Task: estimate the BEEF-vdW result for the (100) surface of Sr2IrO3 (space group Immm) (7.3 Å film).
Answer: near-Fermi-level density of states (DOS, window half-width ≈ 0.2 eV) 0.478 states/eV per atom

Q: What does HSE give for Sc$_3$Sb$_2$Te (space group P6$_3$/mmc, No. 194)?
A: The near-Fermi-level density of states (DOS, window half-width ≈ 0.4 eV) is 0.325 states/eV per atom.

Q: What does GGA-PBEsol give for the (010) face of SnZrS$_3$ (space group Pnma, No. 62) (film thickness 7.4 Å)?
A: The E$_{surf}$ is 0.6 J/m^2.

Q: What does MS-PBEl give for Si substituting for P (site 2 of 2) in B7N5P2 (space group R3m) (25% Si) (remark: doubtful: the result may owe much to the strain of another method's geometry)?
A: The near-Fermi-level density of states (DOS, window half-width ≈ 0.4 eV) is 0.071 states/eV per atom.

Q: What does GGA-PBEsol give for PdNi$_2$Sn$_4$ (space group C2/m, No. 12)?
A: The bulk modulus is 114 GPa.

Task: estimate the r²SCAN result for the (110) face of AuO (space group I4$_1$/a, No. 88) (film thickness 9.6 Å).
Answer: IP 6.4 eV

Task: estimate the HSE result for the (101) face of Ti$_3$Sb (space group I4/mcm, No. 140) (film thickness 9.3 Å) (remark: doubtful: it includes the strain energy of another functional's geometry).
Answer: E$_{surf}$ 1.6 J/m^2

Q: What does SOGGA give for Na substituting for Y (site 1 of 2) in cubic Y2O3 (space group Ia-3) (1 in 16)?
A: The calculated widest DOS gap near the Fermi level E$_F$ is 4.114 eV and the calculated ε(lowest unoccupied) − ε(highest occupied) is 0.000 eV.
Measurements on undoped Y2O3 (cubic, Ia-3) find a band gap of 5.6 eV.

Q: What does r²SCAN give for Ge$_\text{In}$ (site 2 of 6) in In$_2$NP (space group P3m1, No. 156) (substitution level 1/18)?
A: The unit-cell parameter a is 3.839 Å, the lattice parameter c is 18.97 Å, the mean shortest interatomic distance from the doping site is 1.885 Å and the ΔV/V (per-atom volumes) is -0.813 %.

Task: estimate the r²SCAN result for Pb$_\text{Ag}$ in La$_4$Pt$_3$Ag (space group Pmm2, No. 25) (substitution level 1/4).
Answer: ΔE$_{sub}$ -0.6 eV

Task: estimate the r²SCAN result for the (100) face of B19 TiAu (film thickness 18.4 Å).
Answer: vacuum work function 4.2 eV

Task: estimate the PET-OMAD-S (machine-learned potential) result for Va$_\text{Ga}^{0}$ (8-fold site) in Ca$_2$Pt$_4$AgGa$_3$ (space group P-4m2, No. 115) (30 atoms per supercell, pure elements as reference).
Answer: defect formation enthalpy ΔH$_f$ 1.8 eV

Task: estimate the GGA-PBEsol result for the (001) face of Cu$_2$ZrTe$_3$ (space group C2/m, No. 12) (film thickness 7.1 Å).
Answer: calculated band gap 0.0 eV

Q: What does GGA-PBEsol give for PdNi (space group P3m1)?
A: The total magnetic moment per atom is 0.5 Bohr magnetons per atom.

Task: estimate the HSE result for the (010) surface of Ru2PtAl3 (space group Cmmm) (12.6 Å film).
Answer: near-Fermi-level density of states (DOS, window half-width ≈ 0.2 eV) 0.218 states/eV per atom

Q: What does r²SCAN give for Ag$_2$CuPSe$_4$ (space group C2, No. 5)?
A: The calculated band gap is 0.6 eV.